Relaxed structures from a DFT study of Ni on Si's site at the Si core of the Lomer edge dislocation in SiC (F-43m)

They can include metastable forms and reference structures, such as a clean host or a free molecule. Learned potentials proposed many of the starting structures, and made any amorphous part.

The defect in the dipole's cell (C280NiSi279, charge -1, net moment 1 μB), relaxed in r2SCAN:
560
Lattice="15.3561 -15.482 -1.5404 15.3562 15.482 1.5401 0 0 12.3218" pbc="T T T"
Si 15.306 -13.825 -0.001
C 13.91 -12.654 0.001
C 16.958 -12.731 0.001
Si 18.834 -9.461 -0.004
Si 15.747 -9.401 -0.001
Si 12.736 -9.318 0
Si 9.728 -9.204 0
C 20.438 -8.371 -0.004
C 14.276 -8.265 0
C 17.317 -8.315 -0.003
C 8.188 -8.19 0
C 11.269 -8.204 0
Si 6.647 -5.15 -0.001
Si 9.722 -5.15 -0.001
Si 12.731 -5.064 -0.001
Si 15.731 -4.99 -0.001
Si 18.822 -4.956 -0.001
Si 21.966 -4.89 -0.001
Si 25.121 -4.887 0
C 8.185 -4.165 -0.003
C 5.175 -4.052 -0.001
C 11.193 -4.048 -0.002
C 14.164 -3.904 0
C 17.217 -3.864 0
C 20.34 -3.797 0
C 26.745 -3.795 0
C 23.542 -3.699 0
Si 7.007 -0.99 -0.019
Si 9.323 -1.003 -0.007
Si 4.157 -0.674 0.011
Si 12.193 -0.663 -0.001
Si 1.11 -0.589 0.002
Si 15.251 -0.58 0
Si 18.356 -0.517 0
Si 28.724 -0.519 0
Si 21.55 -0.367 0
Si 25.532 -0.367 0
C 5.789 0.355 0.051
C 15.059 -14.91 1.541
Si 14.071 -11.565 1.54
Si 17.119 -11.637 1.539
C 18.757 -10.567 1.541
C 15.661 -10.492 1.541
C 12.675 -10.373 1.541
Si 8.187 -7.176 1.54
Si 11.27 -7.18 1.54
Si 14.285 -7.194 1.54
Si 17.326 -7.2 1.538
Si 20.438 -7.219 1.538
Si 23.545 -7.221 1.539
C 6.641 -6.169 1.54
C 9.733 -6.169 1.539
C 12.776 -6.114 1.539
C 15.789 -6.085 1.539
C 18.869 -6.084 1.539
C 21.989 -6.045 1.54
Si 8.182 -3.155 1.532
Si 5.244 -3.005 1.538
Si 11.117 -3.001 1.537
Si 14.039 -2.817 1.54
Si 17.097 -2.761 1.54
Si 20.256 -2.672 1.54
Si 26.827 -2.671 1.541
Si 23.542 -2.544 1.54
C 6.764 -2.032 1.534
C 9.597 -2.029 1.532
C 3.906 -1.769 1.548
C 12.447 -1.752 1.539
C 15.467 -1.671 1.54
C 18.561 -1.615 1.54
C 28.52 -1.615 1.541
C 21.771 -1.484 1.54
C 25.311 -1.484 1.541
Si 6.201 1.413 1.526
Si 10.144 1.441 1.537
Si 3.034 1.586 1.537
Si 13.332 1.6 1.539
Si 16.421 1.662 1.54
Si 19.441 1.758 1.54
Si 27.644 1.757 1.54
Si 22.255 2.085 1.54
Si 24.831 2.085 1.54
C 8.222 2.402 1.537
C 11.61 2.658 1.54
C 14.771 2.758 1.541
C 17.82 2.83 1.54
C 20.702 3.049 1.541
C 26.384 3.049 1.54
C 23.543 3.322 1.54
Si 6.632 5.916 1.53
Si 9.771 5.945 1.54
Si 12.912 6.042 1.541
Si 15.99 6.088 1.541
Si 18.997 6.166 1.54
Si 22.004 6.279 1.54
C 8.193 7.099 1.539
C 11.311 7.135 1.545
C 14.425 7.181 1.542
C 17.459 7.221 1.541
C 20.463 7.279 1.541
Si 18.995 10.417 1.54
Si 12.911 10.532 1.541
Si 15.998 10.494 1.541
C 14.512 11.62 1.541
C 17.56 11.575 1.541
C 4.763 2.647 1.553
Si 15.31 -13.823 3.081
C 13.912 -12.654 3.081
C 16.963 -12.729 3.081
Si 18.826 -9.45 3.081
Si 15.745 -9.399 3.081
Si 12.735 -9.317 3.081
Si 9.728 -9.203 3.081
C 20.434 -8.365 3.081
C 14.274 -8.263 3.081
C 17.312 -8.309 3.081
C 8.188 -8.19 3.081
C 11.269 -8.203 3.081
Si 6.65 -5.151 3.079
Si 9.723 -5.15 3.078
Si 12.732 -5.065 3.079
Si 15.732 -4.991 3.08
Si 18.822 -4.957 3.081
Si 21.966 -4.89 3.081
Si 25.12 -4.887 3.081
C 8.186 -4.164 3.076
C 5.178 -4.053 3.079
C 11.195 -4.048 3.078
C 14.166 -3.905 3.08
C 17.217 -3.865 3.081
C 20.34 -3.797 3.081
C 26.745 -3.795 3.081
C 23.542 -3.699 3.081
Si 7.031 -1.031 3.079
Si 9.334 -1.027 3.079
Si 4.17 -0.682 3.08
Si 12.198 -0.672 3.08
Si 1.119 -0.587 3.08
Si 15.251 -0.582 3.08
Si 18.356 -0.517 3.081
Si 28.728 -0.518 3.08
Si 21.55 -0.368 3.081
Si 25.534 -0.368 3.081
C 5.885 0.376 3.092
C 10.486 0.381 3.081
C 2.789 0.509 3.082
C 13.582 0.516 3.081
C 16.669 0.575 3.081
C 19.763 0.671 3.081
C 27.322 0.671 3.081
C 22.724 1.067 3.081
C 24.361 1.067 3.081
Si 8.199 3.563 3.073
Si 4.905 3.752 3.082
Si 11.475 3.761 3.079
Si 14.613 3.851 3.08
Si 17.661 3.919 3.081
Si 20.611 4.101 3.081
Si 26.477 4.101 3.081
Si 23.544 4.288 3.081
C 6.6 4.769 3.079
C 9.789 4.783 3.081
C 12.979 4.923 3.081
C 16.072 4.994 3.081
C 19.057 5.11 3.081
C 22.015 5.271 3.081
C 25.073 5.271 3.081
Si 11.302 8.277 3.082
Si 14.409 8.291 3.081
Si 17.446 8.29 3.081
Si 20.461 8.302 3.08
C 9.743 9.441 3.081
C 12.866 9.408 3.082
C 15.944 9.401 3.081
C 18.955 9.368 3.08
Si 14.63 12.722 3.082
Si 17.681 12.657 3.084
C 16.253 13.806 3.083
C 15.059 -14.91 4.621
Si 14.07 -11.565 4.621
Si 17.119 -11.637 4.622
C 18.757 -10.567 4.62
C 15.661 -10.491 4.621
C 12.675 -10.373 4.621
Si 8.188 -7.175 4.621
Si 11.27 -7.179 4.621
Si 14.285 -7.194 4.621
Si 17.326 -7.2 4.623
Si 20.438 -7.219 4.623
Si 23.545 -7.221 4.623
C 6.643 -6.168 4.621
C 9.733 -6.166 4.621
C 12.776 -6.113 4.621
C 15.789 -6.085 4.622
C 18.87 -6.084 4.622
C 21.989 -6.045 4.622
Si 8.186 -3.164 4.621
Si 5.249 -3.011 4.621
Si 11.122 -3.007 4.621
Si 14.041 -2.819 4.621
Si 17.097 -2.762 4.621
Si 20.257 -2.672 4.621
Si 26.829 -2.67 4.621
Si 23.542 -2.544 4.621
C 6.769 -2.044 4.621
C 9.602 -2.039 4.621
C 3.922 -1.762 4.621
C 12.449 -1.755 4.621
C 15.468 -1.671 4.621
C 18.561 -1.615 4.621
C 28.523 -1.614 4.621
C 21.771 -1.484 4.621
C 25.313 -1.484 4.621
Si 6.227 1.431 4.621
Si 10.145 1.437 4.621
Si 3.043 1.593 4.621
Si 13.331 1.599 4.621
Si 16.42 1.662 4.621
Si 19.44 1.758 4.621
Si 27.646 1.757 4.621
Si 22.255 2.085 4.621
Si 24.832 2.085 4.621
C 8.198 2.406 4.621
C 4.773 2.652 4.621
C 11.604 2.657 4.621
C 14.769 2.758 4.621
C 17.819 2.83 4.621
C 20.702 3.048 4.621
C 26.385 3.048 4.621
C 23.543 3.322 4.621
Si 6.627 5.929 4.621
Si 9.759 5.938 4.621
Si 12.908 6.039 4.621
Si 15.988 6.087 4.621
Si 18.997 6.166 4.621
Si 22.004 6.279 4.621
C 8.19 7.102 4.621
C 11.304 7.129 4.621
C 14.421 7.178 4.621
C 17.458 7.22 4.621
C 20.463 7.279 4.621
Si 18.997 10.416 4.62
Si 12.911 10.533 4.621
Si 15.998 10.492 4.622
C 14.513 11.62 4.622
C 17.56 11.571 4.623
Si 15.306 -13.825 6.162
C 13.91 -12.654 6.161
C 16.958 -12.731 6.16
Si 18.834 -9.461 6.166
Si 15.747 -9.401 6.163
Si 12.736 -9.317 6.161
Si 9.728 -9.203 6.161
C 20.438 -8.371 6.165
C 14.276 -8.264 6.162
C 17.317 -8.315 6.164
C 8.188 -8.19 6.161
C 11.269 -8.203 6.161
Si 6.65 -5.151 6.163
Si 9.723 -5.15 6.164
Si 12.732 -5.065 6.163
Si 15.732 -4.99 6.162
Si 18.822 -4.957 6.162
Si 21.966 -4.89 6.162
Si 25.121 -4.887 6.161
C 8.186 -4.164 6.166
C 5.178 -4.053 6.163
C 11.195 -4.048 6.164
C 14.166 -3.905 6.162
C 17.217 -3.864 6.162
C 20.34 -3.797 6.161
C 26.745 -3.795 6.161
C 23.542 -3.699 6.161
Si 7.031 -1.031 6.162
Si 9.334 -1.027 6.163
Si 4.17 -0.682 6.162
Si 12.198 -0.671 6.162
Si 1.119 -0.587 6.162
Si 15.251 -0.582 6.161
Si 18.356 -0.517 6.161
Si 28.728 -0.518 6.161
Si 21.551 -0.367 6.161
Si 25.534 -0.368 6.161
C 5.885 0.376 6.15
C 10.486 0.381 6.161
C 2.789 0.509 6.16
C 13.582 0.516 6.161
C 16.669 0.575 6.161
C 19.763 0.671 6.161
C 27.322 0.671 6.161
C 22.724 1.067 6.161
C 24.361 1.067 6.161
Si 8.199 3.563 6.169
Si 4.905 3.752 6.16
Si 11.475 3.761 6.162
Si 14.613 3.851 6.162
Si 17.661 3.919 6.161
Si 20.611 4.102 6.161
Si 26.477 4.101 6.161
Si 23.544 4.288 6.161
C 6.6 4.769 6.163
C 9.789 4.783 6.161
C 12.979 4.923 6.161
C 16.072 4.994 6.161
C 19.057 5.11 6.161
C 22.015 5.272 6.161
C 25.073 5.272 6.161
Si 11.302 8.277 6.16
Si 14.409 8.289 6.161
Si 17.447 8.29 6.161
Si 20.462 8.302 6.161
C 9.743 9.44 6.161
C 12.866 9.408 6.16
C 15.943 9.399 6.161
C 18.956 9.368 6.161
Si 14.632 12.722 6.161
Si 17.687 12.658 6.161
C 16.261 13.809 6.161
C 15.047 -14.913 7.7
Si 14.07 -11.566 7.702
Si 17.119 -11.647 7.706
C 18.766 -10.588 7.709
C 15.662 -10.494 7.702
C 12.675 -10.373 7.701
Si 8.188 -7.176 7.702
Si 11.27 -7.181 7.702
Si 14.286 -7.195 7.702
Si 17.327 -7.201 7.703
Si 20.439 -7.221 7.704
C 6.642 -6.169 7.702
C 9.733 -6.169 7.703
C 12.777 -6.114 7.702
C 15.789 -6.086 7.702
C 18.87 -6.084 7.702
C 21.99 -6.046 7.702
Si 8.182 -3.155 7.71
Si 5.244 -3.005 7.704
Si 11.117 -3.001 7.705
Si 14.039 -2.817 7.702
Si 17.097 -2.761 7.702
Si 20.257 -2.672 7.701
Si 26.828 -2.671 7.701
Si 23.542 -2.544 7.701
C 6.764 -2.032 7.708
C 9.597 -2.029 7.71
C 3.906 -1.769 7.694
C 12.447 -1.752 7.703
C 15.467 -1.67 7.702
C 18.561 -1.614 7.701
C 28.52 -1.615 7.701
C 21.771 -1.484 7.701
C 25.312 -1.484 7.701
Si 6.201 1.413 7.716
Si 10.144 1.441 7.705
Si 3.034 1.586 7.705
Si 13.332 1.6 7.703
Si 16.421 1.662 7.702
Si 19.441 1.758 7.701
Si 27.644 1.757 7.702
Si 22.255 2.085 7.701
Si 24.831 2.085 7.701
C 8.222 2.402 7.705
C 4.763 2.647 7.689
C 11.609 2.658 7.702
C 14.771 2.758 7.701
C 17.82 2.83 7.701
C 20.703 3.049 7.701
C 26.384 3.049 7.701
C 23.543 3.322 7.701
Si 6.632 5.916 7.712
Si 9.771 5.945 7.702
Si 12.912 6.042 7.701
Si 15.99 6.088 7.701
Si 18.998 6.167 7.701
Si 22.004 6.279 7.701
C 8.192 7.099 7.703
C 11.311 7.135 7.697
C 14.425 7.18 7.7
C 17.46 7.221 7.701
C 20.464 7.279 7.701
Si 18.997 10.415 7.702
Si 12.911 10.532 7.7
Si 15.998 10.492 7.7
C 14.513 11.62 7.7
C 17.56 11.571 7.699
Si 15.299 -13.827 9.242
C 13.904 -12.655 9.242
C 16.943 -12.74 9.241
Si 18.835 -9.464 9.242
Si 15.747 -9.402 9.242
Si 12.736 -9.318 9.242
Si 9.728 -9.204 9.242
C 20.438 -8.372 9.242
C 14.276 -8.265 9.242
C 17.318 -8.316 9.242
C 8.188 -8.19 9.242
C 11.27 -8.204 9.242
Si 6.647 -5.15 9.243
Si 9.722 -5.15 9.243
Si 12.731 -5.064 9.243
Si 15.731 -4.99 9.242
Si 18.822 -4.956 9.242
Si 21.967 -4.89 9.241
Si 25.121 -4.887 9.241
C 8.185 -4.165 9.245
C 5.175 -4.052 9.243
C 11.193 -4.048 9.244
C 14.164 -3.904 9.242
C 17.217 -3.864 9.242
C 20.34 -3.797 9.241
C 26.745 -3.795 9.241
C 23.542 -3.699 9.241
Si 9.323 -1.003 9.249
Si 4.157 -0.674 9.231
Si 12.193 -0.662 9.243
Si 1.11 -0.589 9.24
Si 15.251 -0.58 9.242
Si 18.356 -0.517 9.242
Si 28.724 -0.519 9.241
Si 21.55 -0.367 9.241
Si 25.533 -0.367 9.241
C 5.789 0.355 9.19
C 10.492 0.391 9.246
C 2.756 0.497 9.238
C 13.586 0.517 9.242
C 16.671 0.575 9.242
C 19.764 0.671 9.242
C 27.317 0.67 9.241
C 22.724 1.067 9.241
C 24.36 1.067 9.241
Si 4.923 3.704 9.246
Si 11.491 3.766 9.244
Si 14.62 3.852 9.242
Si 17.664 3.919 9.242
Si 20.612 4.102 9.242
Si 26.477 4.101 9.242
Si 23.544 4.288 9.242
C 9.815 4.804 9.23
C 12.991 4.928 9.24
C 16.078 4.996 9.241
C 19.059 5.111 9.241
C 22.016 5.272 9.241
C 25.073 5.272 9.241
Si 8.191 8.26 9.243
Si 11.303 8.277 9.241
Si 14.411 8.29 9.241
Si 17.447 8.29 9.242
Si 20.461 8.302 9.242
C 9.744 9.44 9.242
C 12.867 9.408 9.241
C 15.945 9.401 9.241
C 18.955 9.368 9.242
Si 14.63 12.721 9.241
Si 17.681 12.657 9.238
C 16.253 13.805 9.24
Si 7.007 -0.99 9.261
Si 8.257 3.545 9.267
C 6.616 4.743 9.252
C 15.047 -14.913 10.783
Si 14.07 -11.567 10.781
Si 17.119 -11.647 10.777
C 18.766 -10.588 10.774
C 15.662 -10.494 10.781
C 12.675 -10.373 10.782
Si 8.187 -7.176 10.782
Si 11.27 -7.181 10.782
Si 14.286 -7.195 10.781
Si 17.327 -7.201 10.78
Si 20.439 -7.221 10.779
C 6.641 -6.17 10.782
C 9.733 -6.17 10.782
C 12.776 -6.114 10.782
C 15.789 -6.086 10.781
C 18.87 -6.084 10.781
C 21.99 -6.046 10.781
Si 8.178 -3.153 10.782
Si 5.241 -3.001 10.782
Si 11.115 -2.998 10.782
Si 14.037 -2.816 10.782
Si 17.096 -2.76 10.782
Si 20.256 -2.672 10.782
Si 26.827 -2.671 10.782
Si 23.542 -2.544 10.782
C 6.761 -2.034 10.782
C 9.593 -2.027 10.782
C 3.91 -1.758 10.782
C 12.445 -1.75 10.782
C 15.467 -1.67 10.782
C 18.561 -1.614 10.782
C 28.518 -1.616 10.782
C 21.771 -1.484 10.782
C 25.311 -1.484 10.782
Ni 6.321 1.458 10.782
Si 10.156 1.491 10.782
Si 3.021 1.568 10.782
Si 13.342 1.608 10.782
Si 16.426 1.664 10.782
Si 19.443 1.758 10.782
Si 27.641 1.756 10.782
Si 22.255 2.085 10.782
Si 24.831 2.085 10.782
C 8.437 2.448 10.782
C 4.692 2.578 10.782
C 11.653 2.66 10.782
C 14.785 2.758 10.782
C 17.825 2.83 10.782
C 20.704 3.049 10.782
C 26.382 3.049 10.782
C 23.543 3.322 10.782
Si 6.633 5.912 10.782
Si 9.774 5.941 10.782
Si 12.915 6.042 10.782
Si 15.991 6.088 10.782
Si 18.998 6.166 10.782
Si 22.004 6.279 10.782
C 8.194 7.098 10.782
C 11.313 7.134 10.782
C 14.427 7.181 10.782
C 17.46 7.221 10.782
C 20.464 7.279 10.782
Si 18.996 10.417 10.782
Si 12.911 10.532 10.782
Si 15.999 10.494 10.782
C 14.512 11.62 10.781
C 17.561 11.575 10.782
C 10.492 0.391 12.318
C 2.756 0.497 12.326
C 13.586 0.517 12.321
C 16.671 0.575 12.322
C 19.764 0.671 12.322
C 27.317 0.67 12.322
C 22.724 1.067 12.322
C 24.36 1.067 12.322
Si 8.257 3.545 12.297
Si 4.923 3.704 12.318
Si 11.491 3.766 12.32
Si 14.62 3.852 12.321
Si 17.664 3.919 12.322
Si 20.612 4.102 12.322
Si 26.477 4.101 12.322
Si 23.544 4.288 12.322
C 6.616 4.743 12.312
C 9.816 4.804 12.334
C 12.992 4.928 12.324
C 16.078 4.996 12.323
C 19.059 5.11 12.322
C 22.015 5.272 12.322
C 25.073 5.271 12.322
Si 8.191 8.26 12.321
Si 11.303 8.277 12.323
Si 14.41 8.291 12.323
Si 17.447 8.29 12.322
Si 20.46 8.302 12.322
C 9.744 9.44 12.322
C 12.867 9.408 12.323
C 15.945 9.401 12.322
C 18.955 9.368 12.322
Si 14.629 12.721 12.322
Si 17.684 12.664 12.322
C 16.251 13.806 12.322
